DFT results

Compound	Space group	Method	Remark	Alloy formation enthalpy from the Pnma parent compounds InSbS3 and InBiS3 [meV atom⁻¹]
BiIn4Sb3S12	Pm, No. 6	PBEsol+D3	doubtful: it includes the strain energy of another functional's geometry	0.694
In2BiSbS6	Pmn21	PBEsol+D3	doubtful: it includes the strain energy of another functional's geometry	2.725